Computed values

## Mg₅AuGa₄ (P4/mmm, tetragonal)
r2SCAN meta-GGA results
optical dielectric constant (real part, 633 nm): -26
Im(ε) at 633 nm: 6.0

## Sr₃Cu₂Sc₂O₅Se₂ (I4/mmm, tetragonal)
r2SCAN shifted to the HSE06 gap results
direct absorption onset at α = 1 μm⁻¹: 2.80 eV
theoretical onset energy in excess of the band gap E_g: 0.05 eV
direct absorption onset at α = 10 μm⁻¹: 3.81 eV
direct optical absorption coefficient α at λ = 589 nm: 0.00 per μm
theoretical maximum power conversion efficiency of a 0.5 μm thick solar cell from direct absorption: 6.8 %

## KGeNbO5 (C2/c)
r2SCAN meta-GGA results
magnitude of e²qQ/h at the Ge site: 8.55 MHz
highest pure quadrupole resonance frequency of germanium: 1.35 MHz
V_zz(Nb): -10.9 ×10²¹ V/m²
EFG asymmetry parameter η at the Nb site: 0.96
magnitude of e²qQ/h at the Nb site: 84.2 MHz
highest pure quadrupole resonance frequency of niobium: 12.9 MHz

## CaLaNiSi (R3m, rhombohedral)
r2SCAN+rVV10 results
number of electrons in occupied 5d states per La atom: 2.2
DOS-weighted average of E − E_F over occupied La 5d states: -1.75 eV
number of electrons in occupied 4f states per La atom: 0.2
DOS-weighted average of E − E_F over occupied La 4f states: -1.48 eV
number of electrons in occupied 3d states per Ni atom: 8.9
DOS-weighted average of E − E_F over occupied Ni 3d states: -2.03 eV

## LiSr₂PuSe₄ (P2/m, monoclinic)
r2SCAN+rVV10 results
hole mass along the b-axis: 1.2 m_0
effective mass of holes in the c direction: 4.2 m_0

## Y₆InSi₂Se₃ (C2/m, monoclinic)
r2SCAN+rVV10 results
mean ε2 over 800–2500 nm (interband only, no Drude term): 21

## CaYRh₂ (Fm3̄m, cubic)
r2SCAN meta-GGA results
optical dielectric constant (real part, 633 nm): -5.7
Im(ε) at 633 nm: 9.2

## CsNa₂GaF₆ (R3, rhombohedral)
HSE06 hybrid DFT results
theoretical bandgap energy: 8.06 eV